## gas-phase formation of WOClF₃ and AlCl₂F from WOF₄ and AlCl₃ via ligand exchange
collision-limit rate theory on ωB97M-V//ωB97X-D3(BJ) results
remark: not checked against measurements; no saddle was found, and the real rate may be far lower
log₁₀ of an upper limit to the reaction efficiency per collision at 100 °C in the high-pressure limit: -0.1
log₁₀ of an upper limit to the reaction efficiency per collision at 200 °C in the high-pressure limit: -0.1
log₁₀ of an upper limit to the reaction efficiency per collision at 300 °C in the high-pressure limit: -0.1
log₁₀ of an upper limit to the reaction efficiency per collision at 400 °C in the high-pressure limit: -0.1

## aqueous [RuO(HO2)2(O2)(H2O)], trigonal bipyramidal, triplet, ligand bound by 3 O, protonated at O ×2; ligand, in any protonation state: peroxide
B3LYP-D4/C-PCM with no outer waters results
remark: a ligand is largely a radical, so the oxidation state is only formal
max. harmonic vib. freq.: 3713 cm⁻¹

## Al2O3 (R-3c), corundum-type structure, in uniaxial strain normal to (10-10), lateral lattice held
HSE06 on r2SCAN geometries results
remark: on a coarse k-mesh that may miss the band edges
band gap at the r2SCAN maximum stress: 5.87 eV

## product complex of the gas-phase ligand exchange ScCp3 + Al(CH3)3 → Sc(CH3)Cp2 + Al(CH3)2Cp, S = 0
PW6B95-D3(BJ)//ωB97X-D3(BJ) results
remark: not checked against measurements
enthalpy relative to the separated reactants at 298 K: -65.7 kJ/mol

## bulk SnF4 (I4/mmm), etch reaction SnF4(s) + 2 Hhfac(g) → SnF2(hfac)2(g) + 2 HF(g)
HSE06-D3(BJ)//r2SCAN+rVV10 results
remark: only r2SCAN+rVV10 has a lab check's verdict
overall reaction energy, normalized per atom removed: 1.07 eV

## phosphosilicate glass (PSG) with P:Si = 1:8 (Si₃₂P₄O₇₄ model), reaction P=O + NH3 → P(NH2)-OH of one molecule with one P=O bond, at one 1.45 Å bond picked for a low transition state and for a low product, with the attacked P bonded to 4 O, and the double bond's O to 1 P
r2SCAN+rVV10 results
remark: barely checked against measurements; the glass is a bond-switching model; probably about 0.2 eV too low, to judge by coupled cluster on molecules
transition-state energy relative to the gas-phase molecule and pristine glass: 1.23 eV

## adsorbed SiCl₂F₂ on Ni/Si-terminated NiSi(111)
r2SCAN+rVV10//rev-vdW-DF2 results
remark: the same calculation in rev-vdW-DF2 missed its lab check
adsorption energy E_ads (negative = bound): -0.37 eV
formation energy with HF(g), SiH₄(g), HCl(g) and H₂(g) as reference species: -4.78 eV

## non-crystalline SiO₂ with 4.1 surface OH groups per square nanometer, reaction O-H* + WF6 → O-WF5* + HF at a full inhibitor layer of acetic acid (bound by AcOH + OH* → C2H3O2* + H2O; 3.4 per nm²), 1.45 nm² of surface per supercell
ωB97M-V//r2SCAN+rVV10 results
remark: not checked against measurements; one patch of a glass that a learned potential made; the slab has a lower form
saddle-point energy relative to the isolated reactants: 1.55 eV
barrier height measured from the adsorbed state: 1.98 eV
transition-state energy difference between the inhibited and uninhibited surfaces (inhibited − uninhibited, each at its best site): 1.45 eV
reaction energy with the products still adsorbed, referenced to the separated reactants: 0.57 eV
reaction energy between isolated reactants and isolated products: 0.86 eV

## gaseous VO(OMe)2⁻, triplet, anion of: dimethoxooxovanadium
ωB97M-V//ωB97X-D3(BJ) results
remark: the singlet is spin-contaminated, so the true gap may differ much
S–T gap E_singlet − E_triplet (without ZPVE): 0.15 eV

## gaseous Sc(Me-amd)Cp2, 10 Pa in 100 Pa of N2, Me-amd: N,N'-dimethylacetamidinate
unimolecular rate theory on ωB97M-V//PBE0-D3(BJ) results
remark: this method missed its lab check on main-group rates; faster routes may be missing
log₁₀ k_uni,tot (s⁻¹), upper bound for one-step decomposition at T = 100 °C: -21.8
log₁₀ k_uni,tot (s⁻¹), upper bound for one-step decomposition at T = 200 °C: -14.4
log₁₀ k_uni,tot (s⁻¹), upper bound for one-step decomposition at T = 300 °C: -9.5
log₁₀ k_uni,tot (s⁻¹), upper bound for one-step decomposition at T = 400 °C: -6.1
temperature at which the maximum estimate of the total one-step unimolecular dissociation rate reaches 0.01 s⁻¹: 575 °C

## Rh(111) surface under thermal ALD of Rh with [RhCl(PF₃)₂]2, O₃ and H₂ supplied in turn, doses: 10 Pa for 2 s then 100 Pa for 10 s then 100 Pa for 10 s, with 5 s purges
a mean-field microkinetic model on optB88-vdW//rev-vdW-DF2 (worse than guessing on published processes) results
remark: this model missed its lab check
T_max of the ALD window (temperature scan from 50 to 400 °C): 400 °C

## [Si(C₂H₃O₂)₂(OH)₂(H₂O)] species in an aqueous medium, trigonal bipyramidal, singlet, ligand bound by 2 carboxyl O; ligand, in any protonation state: acetate
ωB97M-V/SMD//B3LYP-D4 with 12 explicit outer waters results
net intrinsic atomic orbital charge of the outer-sphere water molecules: 0.06 e